According to r2SCAN+SOC, n-type carriers in orthorhombic ScGeSe₃ (space group Cmc2₁, no. 36) (remark: The undoped crystal's own electrons and holes change the coefficient by 10 μV/K or more up to 10²¹ per cm³ at 300 K, up to 10²¹ at 600 K and up to 10²¹ at 900 K, and the second set's often at heavier doping and lower temperature too. Those values, of which some even have their sign reversed, hang on the overlap, and on giving electrons and holes the same relaxation time. r2SCAN can close a real gap. HSE06 gives these bands no gap) has a S (600 K, doping 1e+18 cm⁻³) of 0 uV/K, a S (600 K, doping 1e+19 cm⁻³) of 0 uV/K, a S (600 K, doping 1e+20 cm⁻³) of 0 uV/K and a S (600 K, doping 1e+21 cm⁻³) of 1 uV/K.

According to r2SCAN, painite (CaAl₉ZrO₁₅(BO₃)) (T/K = 600) has a heat-carrier mean free path (median) of 9.8 nm, a median velocity of the phonons responsible for heat conduction of 4.5 km s⁻¹ and a median τph (heat carriers) of 2.3 ps.

According to r2SCAN+SOC, n-type carriers in ilmenite cadmium metastannate has a S (300 K, doping 1e+18 cm⁻³) of -293 uV/K, a S (300 K, doping 1e+19 cm⁻³) of -120 uV/K and a S (300 K, doping 1e+20 cm⁻³) of -31 uV/K.

According to r2SCAN, monoclinic Ag₂CdSiTeS₃ (space group Cm, no. 8) has a slope of the CB edge energy vs. temperature at T = 300 K in a fixed cell of -0.18 meV/K, a CBM ZPR (fixed lattice) of -33 meV and a conduction band edge shift at 300 K (fixed lattice) of -73 meV.

At the r2SCAN level, hexagonal CsV₃O₆(SeO₃)₂ (space group P6₃, no. 173) (T/K = 300) shows a force from third-order IFCs as % of that from second-order IFCs at classical thermal displacements of 14, a percentage share of four-phonon interactions in the scattering of heat-conducting phonons of 9 and a percent of lattice heat conduction due to interband phonon tunneling of 16.

At the HSE06+SOC level, hole transport in tetragonal BaSr₂CaSb₂O (space group I4mm, no. 107) shows a S (600 K, doping 1e+18 cm⁻³) of 515 uV/K, a S (600 K, doping 1e+19 cm⁻³) of 318 uV/K, a S (600 K, doping 1e+20 cm⁻³) of 138 uV/K and a S (600 K, doping 1e+21 cm⁻³) of 45 uV/K.

At the r2SCAN+SOC level, triclinic Nb₂Se₉ (space group P1̄, no. 2) (remark: The undoped crystal's own electrons and holes change the coefficient by 10 μV/K or more up to 10¹⁸ per cm³ at 600 K and up to 10¹⁹ at 900 K, and the second set's often at heavier doping and lower temperature too. Those values, of which some even have their sign reversed, hang on the gap, and on giving electrons and holes the same relaxation time. r2SCAN usually makes a gap too narrow. HSE06 gives these bands a gap of 1.48 eV) shows a σ/τ (undoped, 600 K) of 0.0019 ×10¹⁸ per Ω m s and a σ/τ (undoped, 900 K) of 0.052 ×10¹⁸ per Ω m s.

At the r2SCAN level, orthorhombic NaTmGeO₄ (space group Pnma, no. 62) (remark: without LO-TO splitting) shows a highest optical phonon frequency at Γ of 848 1/cm.

At the r2SCAN+rVV10 level, rhombohedral GaS (gallium monosulfide) (space group R3̄m, no. 166) (T/K = 300) shows a median vg (heat carriers, lowest-κ direction) of 1.5 km s⁻¹ and a τ_median of heat carriers along the axis of smallest κ of 97 ps.

According to r2SCAN+rVV10, hexagonal W₃MoTe₂Se₆ (space group P6̄m2, no. 187) (T/K = 300) has a κ-weighted median phonon group velocity for transport along the most conductive direction of 2.2 km s⁻¹ and a median lifetime of the phonons responsible for heat conduction along the easiest heat-flow direction of 45 ps.

At the HSE06+SOC level, hole transport in tetragonal Cs₂SrV₄O₁₂ (space group P4/mmm, no. 123) shows a S (300 K, doping 1e+18 cm⁻³) of 652 uV/K, a S (300 K, doping 1e+19 cm⁻³) of 454 uV/K, a S (300 K, doping 1e+20 cm⁻³) of 261 uV/K and a S (300 K, doping 1e+21 cm⁻³) of 87 uV/K.

According to HSE06+SOC, hole transport in orthorhombic CaTiO₃ (calcium titanium trioxide) (space group Imma, no. 74) has a maximum power factor divided by relaxation time at 300 K of 13 ×10¹⁰ W/(m K² s), a maximum power factor divided by relaxation time at 600 K of 39 ×10¹⁰ W/(m K² s) and a maximum power factor divided by relaxation time at 900 K of 62 ×10¹⁰ W/(m K² s).